Simulation summary

monoclinic Mg6Ag3Ga (P2_1/m) by r2SCAN => nearest neighbours (Mg–Ag) 2.78 Å, nearest neighbours (Mg–Ga) 2.81 Å, nearest neighbours (Mg–Mg) 2.93 Å